MgO (#225), carbon substituting for oxygen, most favourable atomic arrangement for each defect charge by DFT-HSE06 (remark: not checked against measurements) → charge-state transition level (0/−1) referenced to the VBM 3.73 eV, pressure coefficient of the energy separation from the VBM up to the (0/-1) level 18 meV/GPa, pressure coefficient of the (0/-1) transition level relative to the conduction band, as depth below the CBM 46 meV/GPa
amorphous In-Ga-Zn oxide (In:Ga:Zn = 1:4:1), O atom (bonded to 1 In and 3 Ga; to 1 In and 2 Ga without the defect; 3.01 Å from the defect) at an O vacancy holding one H (charge +1; as H on metal; the missing O was bonded to 3 Ga; nearest metals Ga at 1.8 Å, Ga at 2.3 Å, Ga at 2.8 Å, Ga at 3.0 Å and Ga at 3.1 Å) by LAK on r2SCAN geometries (remark: such values missed their lab check; a learned potential made the glass) → ¹⁷O quadrupole coupling C_Q (eQV_zz/h) 4.71 MHz